Computed values

Task: estimate the collision-limit rate theory on PBE0-D3(BJ)//ωB97X-D3(BJ) result for the gas-phase ligand exchange Al(CH3CH(CH3)O)(CH3)2 + AlH3 → AlH(CH3CH(CH3)O)(CH3) + AlH2(CH3) (remark: not checked against measurements; no saddle was found, and the real rate may be far lower; the pair may be trapped as a complex).
Answer: upper-bound log₁₀[k∞(100 °C)/(cm³ molec⁻¹ s⁻¹)] -9.5, upper-bound log₁₀[k∞(200 °C)/(cm³ molec⁻¹ s⁻¹)] -9.4, upper-bound log₁₀[k∞(300 °C)/(cm³ molec⁻¹ s⁻¹)] -9.4 and upper-bound log₁₀[k∞(400 °C)/(cm³ molec⁻¹ s⁻¹)] -9.3

Task: estimate the collision-limit rate theory on CCSD(T)//ωB97X-D3(BJ) result for the vapor-phase ligand metathesis of NbF5 with Al(CH3)2Cl giving NbClF4 and Al(CH3)2F (remark: not checked against measurements; no saddle was found, and the real rate may be far lower; the pair may be trapped as a complex).
Answer: upper-bound log₁₀[k∞(100 °C)/(cm³ molec⁻¹ s⁻¹)] -9.7, upper-bound log₁₀[k∞(200 °C)/(cm³ molec⁻¹ s⁻¹)] -9.7, upper-bound log₁₀[k∞(300 °C)/(cm³ molec⁻¹ s⁻¹)] -9.6 and upper-bound log₁₀[k∞(400 °C)/(cm³ molec⁻¹ s⁻¹)] -9.6

Q: What does collision-limit rate theory on PW6B95-D3(BJ)//ωB97X-D3(BJ) give for the gas-phase protolysis Co(acac)2 + N2H4 → Co(NH2NH)(acac) + Hacac (Hacac: acetylacetone (enol), acac: acetylacetonate) (remark: the same calculation in ωB97M-V missed its lab check on rates; no saddle was found, and the real rate may be far lower; a ground state's spin is unsure)?
A: The upper-bound log₁₀[k∞(100 °C)/(cm³ molec⁻¹ s⁻¹)] is -26.6, the upper-bound log₁₀[k∞(200 °C)/(cm³ molec⁻¹ s⁻¹)] is -22.4, the upper-bound log₁₀[k∞(300 °C)/(cm³ molec⁻¹ s⁻¹)] is -19.7 and the upper-bound log₁₀[k∞(400 °C)/(cm³ molec⁻¹ s⁻¹)] is -17.7.

Q: What does collision theory for hard spheres 5 Å across give for the gas-phase insertion BCl3 + SiH2 → BCl2SiH2Cl (remark: not checked against measurements; no saddle was found, and the real rate may be far lower; may be far slower at low pressure)?
A: The upper-bound log₁₀[k∞(100 °C)/(cm³ molec⁻¹ s⁻¹)] is -9.3, the upper-bound log₁₀[k∞(200 °C)/(cm³ molec⁻¹ s⁻¹)] is -9.3, the upper-bound log₁₀[k∞(300 °C)/(cm³ molec⁻¹ s⁻¹)] is -9.3 and the upper-bound log₁₀[k∞(400 °C)/(cm³ molec⁻¹ s⁻¹)] is -9.2.

Task: estimate the collision-limit rate theory on PW6B95-D3(BJ)//ωB97X-D3(BJ) result for the gas-phase protolysis IrCl(CO)3 + HCOOH → Ir(HCOO)(CO)3 + HCl (remark: the same calculation in ωB97M-V missed its lab check on rates; no saddle was found, and the real rate may be far lower; a second search found a slower path, over a saddle).
Answer: upper-bound log₁₀[k∞(100 °C)/(cm³ molec⁻¹ s⁻¹)] -16.9, upper-bound log₁₀[k∞(200 °C)/(cm³ molec⁻¹ s⁻¹)] -15.5, upper-bound log₁₀[k∞(300 °C)/(cm³ molec⁻¹ s⁻¹)] -14.6 and upper-bound log₁₀[k∞(400 °C)/(cm³ molec⁻¹ s⁻¹)] -14.0

Q: What does collision theory for hard spheres 5 Å across give for the gas-phase oxidative addition Ir(EtCp) + SiH2Cl2 → IrH(SiHCl2)(EtCp) (remark: not checked against measurements; no saddle was found, and the real rate may be far lower; needs a change of spin, so may be far slower; may be far slower at low pressure)?
A: The log10 of the upper limit to the high-pressure rate constant (cm³ molecule⁻¹ s⁻¹) for the singlet pathway at 100 °C is -9.6, the log10 of the upper limit to the high-pressure rate constant (cm³ molecule⁻¹ s⁻¹) for the singlet pathway at 200 °C is -9.5, the log10 of the upper limit to the high-pressure rate constant (cm³ molecule⁻¹ s⁻¹) for the singlet pathway at 300 °C is -9.5 and the log10 of the upper limit to the high-pressure rate constant (cm³ molecule⁻¹ s⁻¹) for the singlet pathway at 400 °C is -9.5.

Task: estimate the collision-limit rate theory on CCSD(T)//ωB97X-D3(BJ) result for the vapor-phase ligand metathesis of HfI4 with AlH(CH3)2 giving HfHI3 and Al(CH3)2I (remark: not checked against measurements; no saddle was found, and the real rate may be far lower).
Answer: upper-bound log₁₀[k∞(100 °C)/(cm³ molec⁻¹ s⁻¹)] -13.2, upper-bound log₁₀[k∞(200 °C)/(cm³ molec⁻¹ s⁻¹)] -12.1, upper-bound log₁₀[k∞(300 °C)/(cm³ molec⁻¹ s⁻¹)] -11.3 and upper-bound log₁₀[k∞(400 °C)/(cm³ molec⁻¹ s⁻¹)] -10.8

Q: What does collision-limit rate theory on CCSD(T)//ωB97X-D3(BJ) give for the vapor-phase ligand metathesis of TiBr4 with AlCl3 giving TiBr3Cl and AlBrCl2 (remark: not checked against measurements; no saddle was found, and the real rate may be far lower)?
A: The upper-bound log₁₀[k∞(100 °C)/(cm³ molec⁻¹ s⁻¹)] is -9.8, the upper-bound log₁₀[k∞(200 °C)/(cm³ molec⁻¹ s⁻¹)] is -9.7, the upper-bound log₁₀[k∞(300 °C)/(cm³ molec⁻¹ s⁻¹)] is -9.6 and the upper-bound log₁₀[k∞(400 °C)/(cm³ molec⁻¹ s⁻¹)] is -9.6.